First-principles data

Task: estimate the PBE result for a (110) slab of Al1 Si1 Y1 in Cmcm (3.7 Å film).
Answer: avg. NN distance r<sub>NN</sub> 2.672 Å, z<sub>max</sub> − z<sub>min</sub> of the slab's atomic positions 2.555 Å and minimum atomic pair distance r<sub>min</sub> 2.586 Å

Q: What does PBE+D3(BJ) give for a sheet of MoSeTe in R3m (2 layers)?
A: The avg. NN distance r<sub>NN</sub> is 2.599 Å, the separation of the outermost nuclei along the surface normal is 10.13 Å and the mean interlayer spacing ⟨d⟩ is 6.637 Å.

Q: What does r2SCAN give for a (100) slab of Ge2 Re1 in C2/m (16.0 Å film)?
A: The avg. NN distance r<sub>NN</sub> is 2.528 Å, the z<sub>max</sub> − z<sub>min</sub> of the slab's atomic positions is 14.03 Å and the minimum atomic pair distance r<sub>min</sub> is 2.469 Å.

Task: estimate the r2SCAN+D3(BJ) result for a 2D sheet of 3R-molybdenum disulfide in R3m (2 layers).
Answer: avg. NN distance r<sub>NN</sub> 2.401 Å, separation of the outermost nuclei along the surface normal 9.279 Å and mean interlayer spacing ⟨d⟩ 6.171 Å

Q: What does PBEsol give for a (100) slab of Bi1 Sb1 Se3 in Pnma (5.8 Å film)?
A: The avg. NN distance r<sub>NN</sub> is 2.687 Å, the z<sub>max</sub> − z<sub>min</sub> of the slab's atomic positions is 5.323 Å and the minimum atomic pair distance r<sub>min</sub> is 2.569 Å.

Task: estimate the PBE result for the (001) surface of Al4GeO8 in C2/m (22.8 Å film).
Answer: avg. NN distance r<sub>NN</sub> 1.805 Å, z<sub>max</sub> − z<sub>min</sub> of the slab's atomic positions 22.06 Å and minimum atomic pair distance r<sub>min</sub> 1.726 Å

Task: estimate the PBEsol result for a (010) slab of Au1 In4 Pd1 Sb4 in C222 (17.7 Å film).
Answer: avg. NN distance r<sub>NN</sub> 2.792 Å, z<sub>max</sub> − z<sub>min</sub> of the slab's atomic positions 15.01 Å and minimum atomic pair distance r<sub>min</sub> 2.716 Å

Q: What does LDA give for a (010) slab of Al1 In3 N6 Sc2 in C2/m (9.5 Å film)?
A: The avg. NN distance r<sub>NN</sub> is 2.090 Å, the z<sub>max</sub> − z<sub>min</sub> of the slab's atomic positions is 7.882 Å and the minimum atomic pair distance r<sub>min</sub> is 1.960 Å.

Task: estimate the PBE+D3(BJ) result for a 2D sheet of Ag1 I4 In1 in P2/m (1 layer).
Answer: avg. NN distance r<sub>NN</sub> 2.937 Å, separation of the outermost nuclei along the surface normal 3.545 Å, unit-cell edge length a 4.244 Å and lattice parameter b 7.335 Å

Q: What does PBE give for a (001) surface slab of Fe1 O4 Sr2 (about 12 Å thick (on the ordered crystal's own axes), with Cd for the outermost Sr)?
A: The avg. NN distance r<sub>NN</sub> is 2.079 Å, the separation of the outermost nuclei along the surface normal is 9.980 Å and the nearest-neighbor distance between a substituted site and the rest of the film is 2.492 Å.

Q: What does PBEsol give for a (10-10) slab of Cr1 Fe1 Sb2 in P-3m1 (3.4 Å film)?
A: The avg. NN distance r<sub>NN</sub> is 2.572 Å, the z<sub>max</sub> − z<sub>min</sub> of the slab's atomic positions is 2.211 Å and the minimum atomic pair distance r<sub>min</sub> is 2.548 Å.

Q: What does PBEsol give for a (010) slab of Al1 N3 Sc2 in C2/c (9.3 Å film)?
A: The avg. NN distance r<sub>NN</sub> is 2.032 Å, the z<sub>max</sub> − z<sub>min</sub> of the slab's atomic positions is 7.732 Å and the minimum atomic pair distance r<sub>min</sub> is 1.958 Å.